rhombohedral Mg2Sn3S3Se2 (R-3m, rhombohedral) by r²SCAN (remark: doubtful: the gap is so narrow that the bands may be inverted) → directionally averaged hole effective mass (harmonic mean) 0.210 m_e
cubic SrGeBr6 (Fm-3m, cubic) by r2SCAN+rVV10+SOC → directionally averaged hole effective mass (harmonic mean) 1.571 m_e
rhombohedral MgPb4SSe4 (R3m, rhombohedral) by DFT-LDA → directionally averaged hole effective mass (harmonic mean) 0.587 m_e
rhombohedral SrCdSn2O6 (R3, rhombohedral) by WC (remark: doubtful) → directionally averaged hole effective mass (harmonic mean) 2.073 m_e